Formula & Space group & Method & Remark & Result \\
\hline
Zn4Ni3Rh & No. 123 & PET-OMat-S (machine-learned potential) & - & elastic constant C44 103.6 GPa; Poisson's ratio (Hill average) 0.342; longitudinal speed of sound in a polycrystal 5.026 km/s; transverse speed of sound in a polycrystal 2.462 km/s; elastic Debye temperature 354.7 K \\
AuAg2Nb & No. 139 & MACE-MPA-0 (machine-learned potential) & doubtful: it relaxed to a cell whose proportions differ from the given one's by over 8% & elastic constant C44 62.01 GPa; Poisson's ratio (Hill average) 0.366; longitudinal speed of sound in a polycrystal 3.903 km/s; transverse speed of sound in a polycrystal 1.794 km/s; elastic Debye temperature 229.9 K \\
Al3AgZr2 & No. 166 & EAM (force field) & - & elastic constant C44 30.95 GPa; Poisson's ratio (Hill average) 0.372; longitudinal speed of sound in a polycrystal 5.301 km/s; transverse speed of sound in a polycrystal 2.393 km/s; elastic Debye temperature 303.4 K \\
In4GaSb5 & I-4 & PET-MAD-S 1.6 (machine-learned potential) & - & elastic constant C44 29.61 GPa; Poisson's ratio (Hill average) 0.284; Vickers hardness (empirical estimate) 3.347 GPa; longitudinal speed of sound in a polycrystal 3.617 km/s; transverse speed of sound in a polycrystal 1.988 km/s; elastic Debye temperature 204.3 K \\
Cs2HgPbSe4 & I-4 & LDA & - & elastic constant C44 5.55 GPa \\
ZnHg2CdTe4 & No. 115 & GAM & - & elastic constant C44 17.64 GPa; Poisson's ratio (Hill average) 0.301; longitudinal speed of sound in a polycrystal 2.747 km/s; transverse speed of sound in a polycrystal 1.465 km/s; elastic Debye temperature 146.0 K \\
Al2ZnCu4Hf & No. 123 & MACE-MPA-0 (machine-learned potential) & - & elastic constant C44 78.14 GPa; Poisson's ratio (Hill average) 0.329; longitudinal speed of sound in a polycrystal 4.948 km/s; transverse speed of sound in a polycrystal 2.498 km/s; elastic Debye temperature 344.2 K \\
MgInF3 & No. 221 & vdW-DF-cx & - & elastic constant C44 40.41 GPa; Poisson's ratio (Hill average) 0.278; longitudinal speed of sound in a polycrystal 5.253 km/s; transverse speed of sound in a polycrystal 2.911 km/s; elastic Debye temperature 402.4 K \\
TiV2RuN4 & P-3m1 & SevenNet-0 (machine-learned potential) & - & elastic constant C44 39.46 GPa; Poisson's ratio (Hill average) 0.382; longitudinal speed of sound in a polycrystal 7.854 km/s; transverse speed of sound in a polycrystal 3.430 km/s; elastic Debye temperature 545.4 K \\
BaCdOTe & P63mc & PET-OMAD-S+D3(BJ) (machine-learned potential) & - & elastic constant C44 24.08 GPa; Poisson's ratio (Hill average) 0.320; longitudinal speed of sound in a polycrystal 3.470 km/s; transverse speed of sound in a polycrystal 1.787 km/s; elastic Debye temperature 200.3 K \\
Sn2LiKBr6 & No. 146 & GGA-PBEsol & - & elastic constant C44 8.03 GPa \\
Zn4CdSSe4 & No. 160 & Stillinger-Weber (force field) & - & elastic constant C44 28.86 GPa; Poisson's ratio (Hill average) 0.300; longitudinal speed of sound in a polycrystal 4.557 km/s; transverse speed of sound in a polycrystal 2.434 km/s; elastic Debye temperature 284.1 K \\
Pt3Y2Si & No. 166 & PET-OMat-S (machine-learned potential) & - & elastic constant C44 42.94 GPa; Poisson's ratio (Hill average) 0.304; longitudinal speed of sound in a polycrystal 4.404 km/s; transverse speed of sound in a polycrystal 2.336 km/s; elastic Debye temperature 295.0 K \\
LiZrRuP & F-43m & GGA-PBEsol & - & elastic constant C44 82.00 GPa; Poisson's ratio (Hill average) 0.330; longitudinal speed of sound in a polycrystal 6.037 km/s; transverse speed of sound in a polycrystal 3.038 km/s; elastic Debye temperature 422.7 K \\
Nb4Zr2C3 & No. 164 & PET-OMAD-S (machine-learned potential) & - & elastic constant C44 31.66 GPa; Poisson's ratio (Hill average) 0.344; longitudinal speed of sound in a polycrystal 5.663 km/s; transverse speed of sound in a polycrystal 2.762 km/s; elastic Debye temperature 377.2 K \\
Ca2KCsSb2 & No. 99 & PET-OMAD-S+D3(BJ) (machine-learned potential) & - & elastic constant C44 5.57 GPa; Poisson's ratio (Hill average) 0.310; longitudinal speed of sound in a polycrystal 3.104 km/s; transverse speed of sound in a polycrystal 1.629 km/s; elastic Debye temperature 162.2 K \\
KLiZrF6 & P312 & PET-MAD-S 1.6 (machine-learned potential) & - & elastic constant C44 16.64 GPa; Poisson's ratio (Hill average) 0.284; longitudinal speed of sound in a polycrystal 4.139 km/s; transverse speed of sound in a polycrystal 2.274 km/s; elastic Debye temperature 300.0 K \\
ordered In0.8Al0.2Sb & No. 119 & PET-OMAD-S (machine-learned potential) & - & elastic constant C44 28.29 GPa; Poisson's ratio (Hill average) 0.291; Vickers hardness (empirical estimate) 3.165 GPa; longitudinal speed of sound in a polycrystal 3.618 km/s; transverse speed of sound in a polycrystal 1.963 km/s; elastic Debye temperature 202.4 K \\
TiAg2Al & Fm-3m & GGA-PBEsol & - & elastic constant C44 81.84 GPa; Poisson's ratio (Hill average) 0.385 \\
Ni3IrLu2 & No. 166 & SevenNet-0 (machine-learned potential) & - & elastic constant C44 29.77 GPa; Poisson's ratio (Hill average) 0.370; longitudinal speed of sound in a polycrystal 3.789 km/s; transverse speed of sound in a polycrystal 1.721 km/s; elastic Debye temperature 232.3 K \\
Zr2V2W3 & R-3m & SevenNet-0 (machine-learned potential) & - & elastic constant C44 20.12 GPa; Poisson's ratio (Hill average) 0.443; longitudinal speed of sound in a polycrystal 4.378 km/s; transverse speed of sound in a polycrystal 1.399 km/s; elastic Debye temperature 184.7 K \\
MgCs2SiS4 & No. 121 & PET-OMAD-S (machine-learned potential) & - & elastic constant C44 6.18 GPa; Poisson's ratio (Hill average) 0.309; longitudinal speed of sound in a polycrystal 3.432 km/s; transverse speed of sound in a polycrystal 1.805 km/s; elastic Debye temperature 199.8 K \\
Rb2SBr4 & No. 139 & PET-OMat-S (machine-learned potential) & - & elastic constant C44 3.97 GPa; Poisson's ratio (Hill average) 0.274; longitudinal speed of sound in a polycrystal 2.169 km/s; transverse speed of sound in a polycrystal 1.210 km/s; elastic Debye temperature 117.1 K \\
Zn3Hf & No. 221 & SOGGA & - & elastic constant C44 86.96 GPa; Poisson's ratio (Hill average) 0.310; longitudinal speed of sound in a polycrystal 4.334 km/s; transverse speed of sound in a polycrystal 2.276 km/s; elastic Debye temperature 303.6 K \\